formula, symmetry, case, method, nearest O–Co separation [angstrom]
cubic Co, Fm-3m, "Mn_Co-O_i pair, 108-site supercell, 3.98 Å apart, sharing 1 host neighbour, O beside 6 Co, parallel moments", r2SCAN, 1.92